DFT results

When the reaction Al* + F* + HNMe2(g) → Al(NMe2)* + HF(g) at the added Al atom (originally bonded to 5 F) on α-AlF3(01-12) with one added AlF3 unit (1.92 nm² cell) is calculated with RPBE//r2SCAN+rVV10 (remark: not checked against measurements), the reaction energy of ligand uptake is 0.93 eV. When the reaction Hf* + THF(g) → Hf(THF)* at a top Hf atom (originally bonded to 4 O and 3 Cl) on chlorinated monoclinic HfO2(-111) surface at a Cl coverage of 9.2 nm⁻² (1.31 nm² surface cell) is calculated with RPBE//r2SCAN+rVV10 (remark: not checked against measurements; includes the strain of a crowded layer; may include a rearrangement of the surface), the reaction energy of ligand uptake is -2.72 eV. When the reaction Al(acac)* + Hacac(g) → Al(acac)2* + H* (on O) at a top Al atom (originally bonded to 3 O) on adsorbate-free amorphous Al2O3 (1.11 nm² surface cell) is calculated with RPBE//r2SCAN+rVV10 (remark: not checked against measurements; a state may be metastable; one patch of a glass that a learned potential made), the reaction energy of ligand uptake is -0.36 eV.